DFT results

HSE06 gives interstitial-type Cu defect near the boundary of non-crystalline Al2O3 on non-crystalline InGaZnO4 (d = 1.2 Å from interface 1 into a-InGaZnO4, bonding: 4 O (q = +3), 3 O (q = +1)) (remark: one site in one model; shallow levels aren't counted) a preferred charge state for a Fermi level at the valence band top of amorphous InGaZnO4 of 2 e and a q at EF = E_CBM of amorphous InGaZnO4 of 1 e.
r2SCAN gives interstitial-type Cu defect near the boundary of non-crystalline SiO2 on non-crystalline InGaZnO4 (d = 0.2 Å from interface 2 into a-InGaZnO4, bonding: 4 O (q = +3), 2 O (q = +1)) (remark: one site in one model; shallow levels aren't counted) a preferred charge state for a Fermi level at the valence band top of amorphous InGaZnO4 of 2 e and a q at EF = E_CBM of amorphous InGaZnO4 of 1 e.